When Cu2Si2As3P in #31 (wavelength: 633, thickness: 10) is calculated with r2SCAN, from the optical spectrum, the free-carrier plasma frequency ωp is 3.34 eV. When NpB4 in #127 (wavelength: 350, thickness: 10) is calculated with r2SCAN, from the optical spectrum, the free-carrier plasma frequency ωp is 2.43 eV. When NbSe5 in #63 is calculated with r2SCAN, from the optical spectrum, the free-carrier plasma frequency ωp is 3.44 eV. We ran r2SCAN, from the optical spectrum on C14H3F4 in #174 and found that its free-carrier plasma frequency ωp is 3.23 eV. When BaRe2O6 in #55 is calculated with r2SCAN, from the optical spectrum, the free-carrier plasma frequency ωp is 3.30 eV. We ran r2SCAN, from the optical spectrum on BaNbO3 in P23 and found that its free-carrier plasma frequency ωp is 0.36 eV. When SrPd3Ag2 in #191 is calculated with r2SCAN, from the optical spectrum, the free-carrier plasma frequency ωp is 4.36 eV. We ran r2SCAN, from the optical spectrum on CaAu in #221 and found that its free-carrier plasma frequency ωp is 6.99 eV.